gas-phase reaction HCl + Si(OH)3(Si(OH)3) → SiH(OH)3 + SiCl(OH)3, second reactant: a molecular model of an oxygen vacancy, which is an Si-Si bond; surface modeled: silica; ωB97X-D3(BJ); activation entropy at 298 K and 1 bar (from separated reactants, singlet path): -153.7 J/(mol K); zero-point contribution to the activation enthalpy (from separated reactants, singlet path): 3.7 kJ/mol